Formula; Symmetry; Theory; Result; expt.
BaSrSiO4; P21/m; r²SCAN; "pressure coefficient of the band gap dE_g/dP 164 meV/GPa; calculated bandgap volume deformation potential α_V -8.28 eV; calculated direct-gap volume deformation potential a_V -8.71 eV; K 50.6 GPa"; -
strontium lanthanum chromium oxide Sr3LaCr2O8; Amm2, No. 38; r²SCAN+U; "pressure coefficient of the band gap dE_g/dP -7.5 meV/GPa; calculated bandgap volume deformation potential α_V 1.13 eV; slope of ln(magnetic moment) vs. ln(volume) 0.27; K 151 GPa"; -
SrAs2O4; C2, No. 5; r²SCAN+rVV10; "pressure coefficient of the band gap dE_g/dP -78.7 meV/GPa; calculated bandgap volume deformation potential α_V 1.36 eV; calculated direct-gap volume deformation potential a_V 0.88 eV; K 17.2 GPa"; -
chalcopyrite CGSe; I-42d, No. 122; r²SCAN; "pressure coefficient of the band gap dE_g/dP 64.9 meV/GPa; calculated bandgap volume deformation potential α_V -4.53 eV; calculated direct-gap volume deformation potential a_V -4.53 eV; K 69.9 GPa"; bulk modulus 71 GPa (chalcopyrite)